Calculated properties

We ran r2SCAN+rVV10 on xilingolite (Pb₃Bi₂S₆) and found that its electron m* (∥ b) is 0.13 m_0 and its me* along a is 0.21 m_0.

We ran r2SCAN+rVV10 on Cd2 Cl9 Cs3 Sn1 in P3̄m1, no. 164 and found that its ab-plane effective electron mass is 0.34 m_0 and its electron effective mass along [001] is 0.27 m_0.

We ran r²SCAN on Na1 O8 P3 in C2/m, no. 12 and found that its electron m* (∥ b) is 0.44 m_0, its electron effective mass along a direction 7° from [101̄] is 1.2 m_0 and its electron effective mass along a direction 4° from [101] is 1.3 m_0.

When Li2 O6 V1 W1 in P1, no. 1 is calculated with r2SCAN+U, the electron effective mass along a direction 8° from [111̄] is 2.4 m_0, the electron effective mass along a direction 5° from [11̄1̄] is 2.8 m_0 and the electron effective mass along a direction 13° from [11̄1] is 5.1 m_0.